Computed values

Q: What does r2SCAN give for Rh2Y (Fd-3m)?
A: The electrical resistivity due to phonon scattering at 300 K in the direction of highest conductivity (r²SCAN plus any spin-orbit coupling correction) is 24.49 μΩ·cm.

Task: estimate the r2SCAN result for Al2NSiZr5 (C2/m) (spin-orbit: if heavy).
Answer: electrical resistivity due to phonon scattering at 300 K in the direction of highest conductivity (r²SCAN plus any spin-orbit coupling correction) 95.75 μΩ·cm, ratio of worst-direction to best-direction resistivity in r2SCAN, after any SOC correction 2.28, phonon-limited resistivity at 77 K from the Ziman formula (r2SCAN, including any spin-orbit correction) 25.86 μΩ·cm, phonon-limited TCR at 300 K (r2SCAN, including any SOC correction) 0.362 % per K, r2SCAN Drude scattering time τ of electrons at 300 K, including any SOC correction 6.1 fs and r2SCAN plasma energy including any spin-orbit correction 2.32 eV

Q: What does r2SCAN give for AlNi2Zn (Fm-3m) (spin-orbit: if heavy)?
A: The electrical resistivity due to phonon scattering at 300 K in the direction of highest conductivity (r²SCAN plus any spin-orbit coupling correction) is 6.07 μΩ·cm, the ratio of worst-direction to best-direction resistivity in r2SCAN, after any SOC correction is 1.00, the phonon-limited resistivity at 77 K from the Ziman formula (r2SCAN, including any spin-orbit correction) is 0.99 μΩ·cm, the phonon-limited TCR at 300 K (r2SCAN, including any SOC correction) is 0.363 % per K, the r2SCAN Drude scattering time τ of electrons at 300 K, including any SOC correction is 15.6 fs and the r2SCAN plasma energy including any spin-orbit correction is 7.19 eV.

Task: estimate the r2SCAN result for L12 GeNi3 (spin-orbit: if heavy).
Answer: electrical resistivity due to phonon scattering at 300 K in the direction of highest conductivity (r²SCAN plus any spin-orbit coupling correction) 37.27 μΩ·cm, ratio of worst-direction to best-direction resistivity in r2SCAN, after any SOC correction 1.00, phonon-limited resistivity at 77 K from the Ziman formula (r2SCAN, including any spin-orbit correction) 5.41 μΩ·cm, phonon-limited TCR at 300 K (r2SCAN, including any SOC correction) 0.366 % per K, electron momentum relaxation time at 300 K (Drude model) 36.0 fs and intraband plasma energy at the r2SCAN level 1.91 eV

Q: What does r2SCAN give for CaCu2H6Na (P4/mmm)?
A: The electrical resistivity due to phonon scattering at 300 K in the direction of highest conductivity (r²SCAN plus any spin-orbit coupling correction) is 8.88 μΩ·cm.

Task: estimate the r2SCAN result for Pd3Zn (P4/mmm) (spin-orbit: if heavy).
Answer: electrical resistivity due to phonon scattering at 300 K in the direction of highest conductivity (r²SCAN plus any spin-orbit coupling correction) 3.97 μΩ·cm, ratio of worst-direction to best-direction resistivity in r2SCAN, after any SOC correction 1.43, phonon-limited resistivity at 77 K from the Ziman formula (r2SCAN, including any spin-orbit correction) 0.79 μΩ·cm, phonon-limited TCR at 300 K (r2SCAN, including any SOC correction) 0.353 % per K, r2SCAN Drude scattering time τ of electrons at 300 K, including any SOC correction 31.4 fs and r2SCAN plasma energy including any spin-orbit correction 5.94 eV

Q: What does r2SCAN give for C3MoV2 (P-6m2) (spin-orbit: if heavy)?
A: The electrical resistivity due to phonon scattering at 300 K in the direction of highest conductivity (r²SCAN plus any spin-orbit coupling correction) is 38.09 μΩ·cm, the ratio of worst-direction to best-direction resistivity in r2SCAN, after any SOC correction is 1.30, the phonon-limited resistivity at 77 K from the Ziman formula (r2SCAN, including any spin-orbit correction) is 3.01 μΩ·cm, the phonon-limited (1/ρ)(dρ/dT) at T = 300 K is 0.437 % per K, the r2SCAN Drude scattering time τ of electrons at 300 K, including any SOC correction is 7.8 fs and the r2SCAN plasma energy including any spin-orbit correction is 3.90 eV.

Q: What does r2SCAN give for CaAg2Si2 (I4/mmm) (spin-orbit: if heavy)?
A: The electrical resistivity due to phonon scattering at 300 K in the direction of highest conductivity (r²SCAN plus any spin-orbit coupling correction) is 6.80 μΩ·cm, the ratio of worst-direction to best-direction resistivity in r2SCAN, after any SOC correction is 1.58, the phonon-limited resistivity at 77 K from the Ziman formula (r2SCAN, including any spin-orbit correction) is 1.18 μΩ·cm, the phonon-limited TCR at 300 K (r2SCAN, including any SOC correction) is 0.382 % per K, the r2SCAN Drude scattering time τ of electrons at 300 K, including any SOC correction is 17.8 fs and the r2SCAN plasma energy including any spin-orbit correction is 5.53 eV.

Q: What does r2SCAN give for As4B5Ge (I-4) (spin-orbit: if heavy)?
A: The electrical resistivity due to phonon scattering at 300 K in the direction of highest conductivity (r²SCAN plus any spin-orbit coupling correction) is 15.28 μΩ·cm, the ratio of worst-direction to best-direction resistivity in r2SCAN, after any SOC correction is 1.02, the phonon-limited resistivity at 77 K from the Ziman formula (r2SCAN, including any spin-orbit correction) is 1.03 μΩ·cm, the phonon-limited (1/ρ)(dρ/dT) at T = 300 K is 0.552 % per K, the r2SCAN Drude scattering time τ of electrons at 300 K, including any SOC correction is 15.8 fs and the r2SCAN plasma energy including any spin-orbit correction is 4.46 eV.

Q: What does r2SCAN give for AlCu7Zn2 (Cmmm) (spin-orbit: if heavy)?
A: The electrical resistivity due to phonon scattering at 300 K in the direction of highest conductivity (r²SCAN plus any spin-orbit coupling correction) is 3.86 μΩ·cm, the ratio of worst-direction to best-direction resistivity in r2SCAN, after any SOC correction is 1.09, the phonon-limited resistivity at 77 K from the Ziman formula (r2SCAN, including any spin-orbit correction) is 0.67 μΩ·cm, the phonon-limited TCR at 300 K (r2SCAN, including any SOC correction) is 0.360 % per K, the r2SCAN Drude scattering time τ of electrons at 300 K, including any SOC correction is 16.0 fs and the r2SCAN plasma energy including any spin-orbit correction is 8.68 eV.

Q: What does r2SCAN give for Ti2AlO (P63/mmc) (spin-orbit: if heavy)?
A: The electrical resistivity due to phonon scattering at 300 K in the direction of highest conductivity (r²SCAN plus any spin-orbit coupling correction) is 47.30 μΩ·cm, the ratio of worst-direction to best-direction resistivity in r2SCAN, after any SOC correction is 1.71, the phonon-limited resistivity at 77 K from the Ziman formula (r2SCAN, including any spin-orbit correction) is 3.78 μΩ·cm, the phonon-limited (1/ρ)(dρ/dT) at T = 300 K is 0.429 % per K, the r2SCAN Drude scattering time τ of electrons at 300 K, including any SOC correction is 10.5 fs and the r2SCAN plasma energy including any spin-orbit correction is 2.92 eV.

Q: What does r2SCAN give for Sc3Se4 (R-3m) (spin-orbit: if heavy)?
A: The electrical resistivity due to phonon scattering at 300 K in the direction of highest conductivity (r²SCAN plus any spin-orbit coupling correction) is 81.64 μΩ·cm, the ratio of worst-direction to best-direction resistivity in r2SCAN, after any SOC correction is 34.49, the resistivity due to phonon scattering at 77 K, calculated with Ziman's formula is 19.65 μΩ·cm, the phonon-limited TCR at 300 K (r2SCAN, including any SOC correction) is 0.359 % per K, the r2SCAN Drude scattering time τ of electrons at 300 K, including any SOC correction is 7.3 fs and the r2SCAN plasma energy including any spin-orbit correction is 2.35 eV.